Computed values

- ScPt3 (P63/mmc): DFT (r2SCAN) interband ε2 (0.5 eV) 80, interband ε2 (0.75 eV) 42, interband ε2 (1 eV) 35, interband ε2 (1.25 eV) 23, interband ε2 (1.5 eV) 19, interband ε2 (2 eV) 23